First-principles data

Compound	Space group	Case	Functional	Bond distance r_Al–N (bond with the largest elongation, ε_tensile = 0%) [Å]	Bond distance r_Al–N (bond with the largest elongation, ε_tensile = 1%) [Å]	Bond distance r_Al–N (bond with the largest elongation, ε_tensile = 2.5%) [Å]	Bond distance r_Al–N (bond with the largest elongation, ε_tensile = 5%) [Å]	Bond distance r_Al–N (bond with the largest elongation, ε_tensile = 7.5%) [Å]	Bond distance r_Al–N (bond with the largest elongation, ε_tensile = 10%) [Å]
hexagonal aluminium nitride	P6₃mc	wurtzite-type, uniaxial tension along [0001] superimposed on a constant 8 GPa hydrostatic pressure, other stresses relaxed, stress and strain excluding the hydrostatic preload	r²SCAN	1.877	1.884	1.897	1.922	1.955	1.993